Calculations on silver aluminum selenide (AgAlSe$_2$) (space group No. 115) ((001) plane strained biaxially by -1.5%) with PBEsol (remark: without LO-TO splitting) yield a highest zone-center phonon of 397 cm⁻¹.